We ran WC on the (101) surface plane of TlKCl<sub>4</sub> in I4<sub>1</sub>/a, #88 (d<sub>slab</sub> = 12.6 Å) and found that its surface energy is 0.12 J/m².
When the (001) surface of K2SnBr4 in C2/m (15.7 Å film) is calculated with DFT (LDA) (remark: doubtful: it includes the strain energy of another functional's geometry), the surface energy is 0.16 J/m².
We ran hybrid DFT (HSE06) on the (111) surface plane of ReRb<sub>2</sub>I<sub>6</sub> in Fm-3m, #225 (d<sub>slab</sub> = 6.5 Å) (remark: not the ground state) and found that its surface energy is 0.04 J/m².
We ran AM05 on the (100) surface plane of AlGa<sub>2</sub>Ru<sub>3</sub> in Cmmm, #65 (d<sub>slab</sub> = 6.3 Å) (remark: doubtful: it includes the strain energy of another functional's geometry) and found that its surface energy is 2.25 J/m².
We ran DFT (r2SCAN) on the (11-20) surface of AlB2 in P6/mmm (6.0 Å film) and found that its surface energy is 2.22 J/m².
When the (0001) surface plane of Sn<sub>3</sub>Co<sub>2</sub> in P6<sub>3</sub>/mmc, #194 (d<sub>slab</sub> = 18.9 Å) is calculated with DFT-PBEsol, the surface energy is 0.85 J/m².
We ran vdW-DF2 on the (110) surface plane of Al<sub>2</sub>SbBi in I-42d, #122 (d<sub>slab</sub> = 8.8 Å) (remark: doubtful: it includes the strain energy of another functional's geometry) and found that its surface energy is 0.47 J/m².
We ran MACE-MPA-0 (machine-learned potential) on the (100) surface plane of ruthenium monoboride (RuB) in Immm, #71 (d<sub>slab</sub> = 4.3 Å) and found that its surface energy is 2.67 J/m².
We ran DFT (r2SCAN) on the (010) surface of Rb5H3Cl2 in C2/m (6.5 Å film) (remark: doubtful: the cells may differ in a second way, such as a distortion that only some of them made, so their differences needn't come from the stated change) and found that its surface energy is 0.26 J/m².
We ran r2SCAN+SOC on the (110) surface plane of Hg<sub>2</sub>MgSSe<sub>2</sub> in Cmc2<sub>1</sub>, #36 (d<sub>slab</sub> = 12.6 Å) (remark: doubtful: it includes the strain energy of another functional's geometry) and found that its surface energy is 0.35 J/m².
We ran DFT-PBEsol on the (001) surface plane of Pt<sub>3</sub>CoFe<sub>2</sub> in P2/m, #10 (d<sub>slab</sub> = 13.0 Å) and found that its surface energy is 2.10 J/m².
When the (11-20) surface plane of Cd<sub>2</sub>Th in P6/mmm, #191 (d<sub>slab</sub> = 10.0 Å) is calculated with hybrid DFT (HSE06) (remark: doubtful: it includes the strain energy of another functional's geometry), the surface energy is 0.97 J/m².